We ran r²SCAN with independent particles and HSE06's gap on triclinic HgAsS3 (space group P-1) (gap: HSE06, wavelength: 589, thickness: 500) and found that its difference in optical absorption threshold between polarizations is 0.08 eV, its α(589 nm) is 0.00 per μm, its maximum theoretical power conversion efficiency (PCE) of a solar absorber layer 500 nm thick is 6.3 % and its ε∞ (IPA) is 7.86.
When triclinic Pb2BO3F (space group P1) (gap: HSE06, wavelength: 589, thickness: 500) is calculated with r²SCAN with independent particles and HSE06's gap, the difference in optical absorption threshold between polarizations is 0.19 eV, the α(589 nm) is 0.00 per μm, the maximum theoretical power conversion efficiency (PCE) of a solar absorber layer 500 nm thick is 0.0 %, the ε∞ (IPA) is 4.04 and the Abbe value is 23.2.
When rhombohedral La2CaGeCl4 (space group R-3m) is calculated with an independent-particle absorption spectrum (r²SCAN+rVV10, shifted to G0W0's gap), the difference in optical absorption threshold between polarizations is 0.20 eV, the maximum theoretical power conversion efficiency (PCE) of a solar absorber layer 500 nm thick is 25.3 %, the α(1064 nm) is 0.00 per μm, the birefringence at 1064 nm is 0.612, the n at 1064 nm is 3.02 and the calculated optical absorption edge minus bandgap is 0.26 eV.
When tetragonal InRbSi2S6 (space group I4/mcm) (gap: HSE06, wavelength: 589, thickness: 500) is calculated with r²SCAN+rVV10 with independent particles and HSE06's gap, the difference in optical absorption threshold between polarizations is 0.14 eV, the α(589 nm) is 0.00 per μm, the maximum theoretical power conversion efficiency (PCE) of a solar absorber layer 500 nm thick is 0.0 %, the ε∞ (IPA) is 4.05 and the Abbe value is 23.4.
We ran r²SCAN with independent particles and G0W0's gap on monoclinic Ga3ZnTc5Si6 (space group C2) (gap: G0W0, wavelength: 589, thickness: 500) and found that its difference in optical absorption threshold between polarizations is 0.20 eV, its α(589 nm) is 25.57 per μm, its maximum theoretical power conversion efficiency (PCE) of a solar absorber layer 500 nm thick is 21.6 % and its ε∞ (IPA) is 21.22.
We ran r²SCAN+D4 with independent particles and HSE06's gap on rhombohedral titanium(IV) sulfide (TiS2) (space group R-3m) and found that its difference in optical absorption threshold between polarizations is 0.44 eV.
We ran r²SCAN with independent particles and HSE06's gap on Hg2Nb2O6Se (space group C2) (gap: HSE06, wavelength: 589, thickness: 500) and found that its difference in optical absorption threshold between polarizations is 0.24 eV, its α(589 nm) is 0.00 per μm, its maximum theoretical power conversion efficiency (PCE) of a solar absorber layer 500 nm thick is 2.3 %, its ε∞ (IPA) is 5.93 and its Abbe value is 15.6.
When tetragonal PCl9Te (space group P4/n) is calculated with r²SCAN+D4 with independent particles and HSE06's gap, the difference in optical absorption threshold between polarizations is 0.57 eV.